Ti3Rh2Cu2Al in Pmm2 by PET-OMat-S (machine-learned potential) (remark: without LO-TO splitting) -> ω_max(Γ) 307 1/cm
Hf₂NbGe₂ in #127 by PET-OMat-S (machine-learned potential) (remark: without LO-TO splitting) -> ω_max(Γ) 271 1/cm
Hf₂TiSiO₈ in #35, -1% (001) biaxial strain by PBEsol (remark: without LO-TO splitting) -> ω_max(Γ) 853 1/cm
Co2Ru2GeSi in P4mm by SevenNet-l3i5 (machine-learned potential) (remark: without LO-TO splitting) -> ω_max(Γ) 500 1/cm
HfPd2In in P4/mmm, +1.5% uniaxial strain along [100] by PBEsol (remark: without LO-TO splitting) -> ω_max(Γ) 166 1/cm
LuOH in #216 by MACE-MPA-0 (machine-learned potential) (remark: without LO-TO splitting) -> ω_max(Γ) 1044 1/cm
AgCd₂InSe₄ in #8 by PET-OMAD-S (machine-learned potential) (remark: without LO-TO splitting) -> ω_max(Γ) 213 1/cm
La₂RhCuB₂N₂ in #115 by PET-OMat-S (machine-learned potential) (remark: without LO-TO splitting) -> ω_max(Γ) 1000 1/cm
GaPbBi2 in Fm-3m by AM05 (remark: without LO-TO splitting) -> ω_max(Γ) 76 1/cm
MgHg₇S₄Se₄ in #156 by PET-OMat-S (machine-learned potential) (remark: without LO-TO splitting) -> ω_max(Γ) 280 1/cm
Ba₂CoPO₆ in #225 by r²SCAN (remark: without LO-TO splitting) -> ω_max(Γ) 603 1/cm
LiZrPtIn in #129 by PBEsol (remark: without LO-TO splitting) -> ω_max(Γ) 357 1/cm
Pb₂Hg₂ZnSe₅ in #119 by PET-MAD-S 1.6 (machine-learned potential) (remark: without LO-TO splitting) -> ω_max(Γ) 191 1/cm
HfWO4 in P-421m by PET-OMat-S (machine-learned potential) (remark: doubtful: it relaxed to a cell whose proportions differ from the given one's by over 8%; without LO-TO splitting) -> ω_max(Γ) 747 1/cm
MgZrPdIn in #216 by PBEsol (remark: without LO-TO splitting) -> ω_max(Γ) 240 1/cm
NaCuHgSiS4 in I-4 by PET-OMat-S+D3(BJ) (machine-learned potential) (remark: without LO-TO splitting) -> ω_max(Γ) 505 1/cm